Simulation summary

the gas-phase dissociative ionization e⁻ + HfF(NMe2)2 → Hf(NMe2)2 + F⁺ + 2 e⁻
functional: B2GP-PLYP-D3(BJ)//ωB97X-D3(BJ)
remark: not checked against measurements
thermochemical onset at 0 K: 24.09 eV

alpha-Al<sub>2</sub>O<sub>3</sub> (No. 167), interstitial Co atom (Co<sub>i</sub>), M<sub>tot</sub> = 1 μ_B at q = 0, M<sub>tot</sub> = 0 μ_B at q = -1
functional: DFT-HSE06
remark: one charge is never the lowest (negative U); a lower electronic state was found; one vibration describes it poorly; such values missed their lab check
S (q = 0, from the q = -1 geometry): 52
effective vibrational energy ħΩ of the charge 0 state along the 0/-1 configuration coordinate: 30 meV
S (q = -1, from the q = 0 geometry): 56
effective vibrational energy ħΩ of the charge -1 state along the 0/-1 configuration coordinate: 34 meV
emission bandwidth at 0 K for hole capture by a center of charge -1: 0.56 eV

initial complex of TaI<sub>5</sub> with Al(C<sub>2</sub>H<sub>5</sub>)<sub>3</sub> on the gas-phase ligand-exchange pathway to Ta(C<sub>2</sub>H<sub>5</sub>)I<sub>4</sub> + Al(C<sub>2</sub>H<sub>5</sub>)<sub>2</sub>I, singlet state
functional: r2SCAN-D4//ωB97X-D3(BJ)
remark: not checked against measurements
298 K enthalpy referenced to the isolated reactants: -29.5 kJ mol⁻¹

CH3 adsorbed on Si-terminated IrSi(011) (axes b < a < c)
functional: optB88-vdW//rev-vdW-DF2
remark: the same calculation in rev-vdW-DF2 missed its lab check
adsorption energy E<sub>ads</sub> (negative = bound): -2.66 eV
E<sub>f</sub> (vs. CH<sub>4</sub>(g), H<sub>2</sub>(g)): -0.25 eV

bixbyite In2O3 (Ia-3), C on In's site, C2-symmetric In site, charge +1, C relaxed off the site, like an interstitial beside a vacancy, no free-carrier scattering
functional: r2SCAN + T-matrix and Boltzmann transport
remark: this method missed its lab check on dopants that give free carriers; the defect's scattering is probably a little low; rough, as it's largely extrapolated to long waves; rough, as an atom is too loosely held to be harmonic
300 K lattice thermal conductivity at a defect density of 1E21 cm-3: 4.26 W m⁻¹ K⁻¹

gaseous BCl(AsH3), name: (arsine)chloroboron
functional: ωB97M-V//ωB97X-D3(BJ)
remark: the neutral has a lower form
ground state multiplicity M: 1

aqueous reaction H3PO4 + H12N4O2Si4 (SMILES O[Si]1(O)N[SiH2]N[SiH2]N[SiH2]N1) → Si(OH)2(OP(O)(OH)2)(NHSiH2NHSiH2NHSiH2NH2), 1 M undissociated species in pure water, implicit solvent only
functional: ωB97M-V/SMD//B3LYP-D4
remark: checked against only a few measurements
G(products) − G(reactants) at 25 °C: -54.1 kJ mol⁻¹
ΔE<sub>rxn</sub> (electronic): -121.4 kJ mol⁻¹

RhSi (Pnma), interstitial O, under 1 bar each of H2O and H2, if no compound forms
functional: DFT-r2SCAN
remark: not checked against measurements
log₁₀ c<sub>eq</sub> (dissolved O atoms per host atom, T = 100 °C): -36.9
log₁₀ c<sub>eq</sub> (dissolved O atoms per host atom, T = 400 °C): -21.5
log₁₀ c<sub>eq</sub> (dissolved O atoms per host atom, T = 800 °C): -14.2

Ga<sub>2</sub>O<sub>3</sub> in the amorphous phase, O atom (bonded to 3 Ga; 3.31 Å from the defect) at an O vacancy holding one H (charge -1; as H on metal; the missing O was bonded to 3 Ga; nearest metals Ga at 1.8 Å, Ga at 1.9 Å, Ga at 2.4 Å, Ga at 3.3 Å and Ga at 3.6 Å)
functional: DFT-r2SCAN
remark: not checked against measurements; a learned potential made the glass; metals trap two of the electrons, and in HSE06 such forms are almost never as stable as charge +1; without the cell's charged background, about 0.2 eV higher per unit of positive charge; with the core hole its sign may differ
O 1s XPS binding energy shift (initial-state approximation) referenced to the mean of all O sites in the defect-free film: 0.47 eV
change in the atom's initial-state O 1s binding energy on introducing the defect: 0.22 eV

oxygen vacancy near the a-HfO<sub>2</sub>/a-In<sub>3</sub>GaZn<sub>2</sub>O<sub>8</sub> interface, layer: amorphous In<sub>3</sub>GaZn<sub>2</sub>O<sub>8</sub>, distance from interface 1: 5.0 Å, bonded atoms: 3 Ga + 1 Zn, Fermi level: VBM of a-In<sub>3</sub>GaZn<sub>2</sub>O<sub>8</sub>, reference: O<sub>2</sub> molecules
functional: HISS
remark: one site in one model; the defect moves or rebonds away from this site; a lower structure may be missing; not checked against measurements
defect formation energy in charge state +2: -3.21 eV

interstitial hydrogen in an amorphous HfO<sub>2</sub> stack between TiN(001) electrodes, enriched by 5.2 O per nm², 6.1 Å from the electrode's outer plane at interface 1, in the amorphous HfO<sub>2</sub>, 8.6×10¹³ per cm²
functional: DFT-r2SCAN
remark: one site in one model; includes a wider rearrangement of the stack; only one void was searched; not checked against measurements
defect formation energy for electrons exchanged with the electrode Fermi level, with respect to H<sub>2</sub> molecules: -0.36 eV

bcc Mo(110) / Si-terminated fluorite CoSi2(111) junction, sequence from the lowest layer up, 12:7 near-coincidence of surface cells, strains within 1.7%, 24° rotation between one crystal's close-packed rows and the next's
functional: LAK + Landauer transport
remark: the same calculation in r2SCAN missed its lab check on sharp joins of pure metals; an idealized interface
resistance–area product (RA): 1.88 fΩ m²
average electron reflection coefficient, incident from the bottom Mo: 69.0 %
average electron reflection probability on incidence from the upper CoSi<sub>2</sub>: 58.4 %
Landauer conductance per unit cross-sectional area: 0.3391 ×10¹⁵ S/m²

reaction Co(Me-amd)2(g) + 4/3 AlH(CH3)2(g) → CoAl(s) + 1/3 AlH2(Me-amd)(g) + 5/3 CH3CN(g) + 13/6 C2H4(g) + 5/3 HCN(g) + 25/6 H2(g), Me-amd: N,N'-dimethylacetamidinate
functional: ωB97M(2) with measured sublimation enthalpies and rev-vdW-DF2's formation energy of the solid
remark: the same calculation in ωB97M-V missed its lab check
ΔH<sub>r</sub> at 298 K: 2.20 eV

BaTiO<sub>3</sub> perovskite (2 Y_Ti + 1 O vacancy per 8 f.u.), zero-stress geometry in P1, lowest-energy atomic arrangement found, axes chosen so that a<sub>pc</sub> ≤ b<sub>pc</sub> ≤ c<sub>pc</sub>
functional: DFT-PBEsol
remark: the same calculation in r2SCAN+rVV10 missed its lab check
frequency of the a-polarised soft phonon: 145 cm⁻¹
frequency of the soft mode polarized along b: 138 cm⁻¹
polar soft-mode frequency ω<sub>SM</sub> along c: 133 cm⁻¹
relative contribution of the soft mode to the lattice dielectric constant along a: 0.08
proportion of the ionic dielectric response along b arising from the soft phonon: 0.09
fraction of the c-axis ionic permittivity due to the soft mode: 0.10

the aqueous oxidation of the Si-Ge bond of Si(GeH3)(OH)2-GeH3 (a cluster model of SiGe) by H2O2 with HCl, 3 further explicit waters, etchant at 1 mol/L, its parts already together, multistep oxidation
functional: ωB97M-V/C-PCM//B3LYP-D4
remark: this method missed its lab check; ωB97M-V's barriers for Ge and SiGe are far above those from measured etch rates
ΔG‡ at 25 °C (maximum rise in G from the reactants or any prior minimum): 95.1 kJ mol⁻¹
log10 of the pseudo-first-order Eyring rate constant per bond in s⁻¹ at 25 °C and 1 mol/L preassociated etchant: -3.9

gas-phase ion-pair formation e⁻ + PdCp(allyl) → Pd(allyl)⁺ + Cp⁻ + e⁻
functional: B2GP-PLYP-D3(BJ)//ωB97X-D3(BJ)
remark: not checked against measurements
thermochemical onset at 0 K: 7.86 eV

clean (0001) facet of Ru, reaction Ta(NtBu)(NMe2)3 → Ta(NtBu)(NMe2)2* + NMe2* (Ta(NtBu)(NMe2)3 = (tert-butylimido)tris(dimethylamido)tantalum) at a full inhibitor layer of aniline (bound by aniline → C6H6N* + ½ H2; 1.9 per nm²), lateral cell area: 1.57 nm²
functional: rev-vdW-DF2//r2SCAN+rVV10
remark: not checked against measurements; from a constrained structure, not a true saddle
ΔE‡ relative to the separated reactants: 0.53 eV
reaction barrier from the adsorbed state: 1.47 eV
shift of the transition-state energy by the inhibitor, inhibited less uninhibited surface, each at its best site: 3.44 eV

Rh growth on Rh(111) by thermal ALD, half-cycle A: RhH(PF<sub>3</sub>)<sub>4</sub>, half-cycle B: HCOOH, doses: 10 Pa for 2 s then 100 Pa for 10 s, with 5 s purges
functional: a mean-field microkinetic model on rev-vdW-DF2 (worse than guessing on published processes)
remark: this model missed its lab check; no growth of Rh, with solid Rh2P favoured; that may be false, as this functional puts deposition too far uphill; the precursor alone deposits more if its residues can form a compound; not yet steady
net Rh atom uptake per ALD cycle at 300 °C: 0.017 atoms/nm²

Ta<sub>2</sub>AlC (No. 194), Al vacancy hopping, host-atom diffusion
functional: DFT-r2SCAN
relaxation volume in the lowest-energy state: -1.0 Å^3
V<sub>rel</sub> (saddle point): 0.9 Å^3

NiSi (No. 62), random distribution of C on the Si sublattice, 12% of Si sites, equivalent to 6.2 per 100 total lattice sites
functional: DFT-PBEsol
electronic density of states at the Fermi energy, N(E<sub>F</sub>): 0.31 states/(eV atom)

amorphous mixed oxide of indium, gallium and zinc in the atomic proportions 3:1:2, O atom (bonded to 2 In and 2 Zn at 1.94 to 2.10 Å), pristine, quenched model 1
functional: LAK on r2SCAN geometries
remark: such values missed their lab check; a learned potential made the glass; the sign means little, as η is near 1
nuclear quadrupole coupling constant C_Q of ¹⁷O: -2.08 MHz

c-BAs, B-site Ru (Ru<sub>B</sub>), charge +1, defect conc. 1E20 cm-3, w/o free-carrier scattering
functional: PBEsol (partly with r2SCAN force constants) + T-matrix and Boltzmann transport
remark: the same calculation in r2SCAN missed its lab check on dopants that give free carriers; from a small supercell, whose images affect the defect strongly
LTC at 300 K with the defect modelled solely by its mass difference ΔM: 169 W m⁻¹ K⁻¹
κ<sub>L</sub> (300 K, defect IFC perturbation only): 197 W m⁻¹ K⁻¹

dried amorphous SiO2, with strained, exposed Si and 1.4 free OH per nm², O atom (bonded to H and C, and to Si of the surface) of intact adsorbed MeOH, coverage 0.69 per nm²
functional: r2SCAN ΔSCF on r2SCAN+rVV10 geometries
remark: its lab check passed, but had no case like this; one small patch, and a learned potential made the glass; the surface is metastable, as it has a lower form
BE(O 1s) relative to E<sub>vac</sub> of the surface prior to adsorption (single-line experimental calibration): 541.53 eV
O 1s BE shift from the substrate signal: 3.36 eV
initial-state contribution to the substrate-referenced oxygen 1s binding-energy shift: 2.92 eV
relaxation contribution to the O 1s chemical shift with respect to the substrate peak: 0.44 eV

the gas-phase ion-pair formation e⁻ + SiMe2(SMe) → SiMe(SMe)⁺ + CH3⁻ + e⁻
functional: B2GP-PLYP-D3(BJ)//ωB97X-D3(BJ)
remark: not checked against measurements
thermochemical onset at 0 K: 10.03 eV